First-principles data

Calculations on AlB2-type HfB2 (P6/mmm) with WC yield a D(E) averaged from about 0.2 eV below to about 0.2 eV above E_F of 0.096 states/eV per atom.

With DFT-PBEsol, we obtain for Fe4Co (R-3m) (remark: doubtful) a D(E) averaged from about 0.2 eV below to about 0.2 eV above E_F of 1.655 states/eV per atom.

With DFT-PBEsol, we obtain for Lu2VCrO6 (P4/mmm) a D(E) averaged from about 0.2 eV below to about 0.2 eV above E_F of 0.348 states/eV per atom, a spin polarisation in the vicinity of the Fermi level of 29.15 % and a largest single-site spin moment (m_max) of 2.288 Bohr magnetons.

Calculations on ordered Ta1.5Nb1.5Pb (R32) ((0001) in-plane biaxial strain of -1.2%) with DFT-PBE yield a D(E) averaged from about 0.2 eV below to about 0.2 eV above E_F of 1.257 states/eV per atom, a total energy per atom referenced to zero strain of 1.310 meV/atom and an average in-plane stress (tensile positive) of 0.373 GPa.